Calculated properties

When an H atom (neighbours Ga at 1.58 Å (which has 3 O); nearest O at 2.60 and 2.60 Å) at an O vacancy with one H 2.4 Å away (charge -1; as H on metal; the missing O was bonded to 2 Ga and 1 Zn; the metals nearest to the vacant site are Ga at 1.5 Å, Zn at 1.7 Å, Ga at 2.1 Å, Ga at 2.6 Å and Ga at 2.9 Å) in non-crystalline Ga-Zn oxide of metal composition Ga:Zn = 5:1 is calculated with r2SCAN meta-GGA (remark: such values missed their lab check, which had only other elements; a learned potential made the glass; metals trap two of the electrons), the quadrupole coupling C_Q of ²H is 0.069 MHz and the field-gradient asymmetry η is 0.08.